Simulation summary

Crystal & Symmetry & Case & Theory & Remark & Result \\
\hline
GdZnAsO(100) surface & P4/nmm, tetragonal & slab thickness = 5.9 Å & PBEsol+SOC & - & surface energy 1.08 J m-2 \\
CrFe4Ir & F-43m & neutral O interstitial, 24-atom cell, from the pure elements & r²SCAN & doubtful: it includes the strain energy of another functional's geometry & energy of formation -0.50 eV \\